According to r2SCAN, SrBe3O4 [No. 190] has a theoretical density of 3.65 g/cc, a ΔE vs. competing phases of -12 meV per atom and a cohesive energy Ec of 6.06 eV/atom. At the HSE06 level, Cs3(NO2)2(N3) [No. 44] shows an atomic volume of 26.4 Å³/atom. According to r2SCAN+U+rVV10, Cr2BF9 [No. 213] (remark: the magnetic order is undecided) has a net magnetization of 0.50 Bohr magnetons per atom. At the r2SCAN level, PbCu(AsO4)(OH) [No. 62] shows a site magnetic moment (max.) of 0.70 μ_B, a magnetization of 0.11 T and an energy of the lowest non-ferromagnetic order relative to the ferromagnetic state of 1 meV per magnetic atom. According to DD-r2SCANH with spin-orbit coupling, Cs2PbTa2O7 [No. 44] has a theoretical electronic band gap of 4.95 eV. According to PBE, chalcopyrite-type ZnSnSb2 has a theoretical density of 5.43 g/cc, a ΔE vs. competing phases of -30 meV per atom, a cohesive energy Ec of 2.48 eV/atom and a DOS at EF of 0.008 per eV per atom. Experiment gives it a density of 5.752 g/cm³ (chalcopyrite, X-ray). According to HSEsol, Cs2Zn3TeS3 [No. 33] has an atomic volume of 27.4 Å³/atom. At the r2SCAN level, A15 Nb3Te shows a theoretical density of 9.22 g/cc, a ΔE vs. competing phases of 28 meV per atom, a cohesive energy Ec of 5.62 eV/atom and a DOS at EF of 0.51 per eV per atom. According to PBE, CsAlF4 [No. 88] has a formation enthalpy of -3.33 eV/atom. At the r2SCAN+rVV10 level, RbNaCu2O4 [No. 11] shows a theoretical density of 3.92 g/cc, a ΔE vs. competing phases of 49 meV per atom and a cohesive energy Ec of 3.83 eV/atom. According to r2SCAN+rVV10, spinel MgSc2Se4 has a G of 23 GPa and an E-modulus of 61 GPa. At the r2SCAN+rVV10 level, Mn3Cl8 [No. 166] shows a site magnetic moment (max.) of 3.94 μ_B, a magnetization of 0.61 T, an abs(P(EF)) of 100 % and an energy of the lowest non-ferromagnetic order relative to the ferromagnetic state of 7 meV per magnetic atom. According to HSE06, BaZrF6 [R-3] has a theoretical electronic band gap of 8.96 eV. At the r2SCAN+U level, CoFe2TcO6 [No. 146] shows an atomic volume of 10.4 Å³/atom. At the r2SCAN level, ZrVGe [No. 129] shows an atomic volume of 16.9 Å³/atom. According to PBE, Li7NS2 [No. 164] has a net magnetization of 0.00 Bohr magnetons per atom. At the r2SCAN level, Mg3SiS4Br2 [No. 62] shows a formation enthalpy of -1.43 eV/atom. At the HSE06 level, KCuGaF6 [P4mm] shows an Eg (HSE06) of 4.64 eV. According to r2SCAN+U, Ba2TaMoO6 [No. 225] has an atomic volume of 13.9 Å³/atom. At the PBE+U level, SrMn5O6 [P31m] shows a site magnetic moment (max.) of 4.06 μ_B, a magnetization of 0.00 T and an energy of the lowest non-ferromagnetic order relative to the ferromagnetic state of -84 meV per magnetic atom. At the r2SCAN+U level, Cu2CrO5 [No. 15] shows a formation enthalpy of -1.20 eV/atom. At the PBEsol level, NbFe4Al5 [C2/m] shows an atomic volume of 12.5 Å³/atom. According to r2SCAN+rVV10, stannite-type Cu2MgSnS4 has a net magnetization of 0.00 Bohr magnetons per atom. At the r2SCAN level, Li6FeCl8 [Fm-3m] shows a formation enthalpy of -1.88 eV/atom. At the PBE level, Sc3PbO [No. 221] shows a formation enthalpy of -1.36 eV/atom. According to r2SCAN, La4CuHg3 [No. 123] has a theoretical density of 9.00 g/cc, a ΔE vs. competing phases of 17 meV per atom, a cohesive energy Ec of 3.08 eV/atom and a DOS at EF of 0.89 per eV per atom. At the r2SCAN level, MnCo4Al3 [Im-3m] shows an atomic volume of 11.3 Å³/atom. According to r2SCAN+rVV10, K2MgSc2S5 [R3m] has a ΔE vs. competing phases of 27 meV per atom. At the r2SCAN level, NaCrTe [No. 129] shows a theoretical lowest direct bandgap of 0.40 eV. At the r2SCAN level, a (1 1 0) slab of B2 CuZn shows a γ_surf of 1.35 J/m². According to r2SCAN, Heusler TiMnCo2 [No. 225] has a theoretical density of 7.33 g/cc, a ΔE vs. competing phases of -27 meV per atom, a cohesive energy Ec of 4.72 eV/atom and a DOS at EF of 0.36 per eV per atom. At the r2SCAN+rVV10 level, KMg4As3 [No. 123] shows a theoretical density of 2.99 g/cc, a ΔE vs. competing phases of 29 meV per atom and a cohesive energy Ec of 2.95 eV/atom.